DFT results

Within RPBE//r2SCAN+rVV10, the etch step (*N)2SiF2 + HCl(g) → (*N)SiClF2 + *NH (HCl breaking the Si-N back bond; once the site has reacted with 1 HF; the site also has a dative bond to *NH2) on β-Si3N4(0001) terminated with 6.0 NH2/nm² and 6.0 NH/nm² (1.50 nm² cell) (remark: r2SCAN+rVV10 missed its lab check on barriers; a higher saddle may lie on the way; a lower path may exist) is found to have an activation barrier (from the adsorbed state) of 3.54 eV, a transition-state energy (relative to the separated reactants) of 2.99 eV and a reverse barrier of 2.28 eV.

The etch step (*CH2)SiF3 + HF(g) → *CH3 + SiF4(g) (HF breaking the last Si-C back bond) on α-cristobalite SiO2(101) surface with 4.9 single silanols/nm² (1.63 nm² cell) was studied in RPBE//r2SCAN+rVV10 (remark: r2SCAN+rVV10 missed its lab check on barriers), where its activation barrier (from the adsorbed state) equals 2.05 eV, its transition-state energy (relative to the separated reactants) equals 1.68 eV and its reverse barrier (from the adsorbed products) equals 2.89 eV.

The etch step (*Ge)3GeBr + HF(g) → (*Ge)2GeBrF + *GeH (HF breaking the Ge-Ge back bond) on Ge(111) with a monolayer of Br (one on each outermost Ge atom) (1.25 nm² cell) was studied in HSE06-D3(BJ)//r2SCAN+rVV10 (remark: r2SCAN+rVV10 missed its lab check on barriers; a higher saddle may lie on the way; other bonds change too), where its activation barrier (from the adsorbed state) equals 2.98 eV, its transition-state energy (relative to the separated reactants) equals 2.80 eV and its overall barrier (largest rise from any state to a later one) equals 2.98 eV.